Computed values

With r²SCAN, we obtain for intact Al–O bond near the amorphous Al2O3/amorphous InGaZnO4 interface (0.3 Å into the amorphous InGaZnO4 from interface 1, total charge 0, reaction: among the atoms of Al-O + H2, a step that breaks In-O, Zn-O, Zn-O and H-H and forms Zn-O, Zn-H, Zn-O and O-H) (remark: one path at one site in one model; not checked against measurements) a reaction energy ΔE_r (E_FS − E_IS) of 0.88 eV. With LC-ωPBE, we obtain for a Si dangling bond (backed by three C) near the interface of Al2O3 on 4H-SiC(0001) (0.9 Å into the 4H-SiC from interface 1, the Si face, (0001), of 4H-SiC against Al2O3, total charge 0, reaction: Si• + H2 → Si-H + H) (remark: one path at one site in one model; the end was held apart, and is no minimum; the same calculation in HSE06 missed its lab check) a reaction energy ΔE_r (E_FS − E_IS) of 0.16 eV.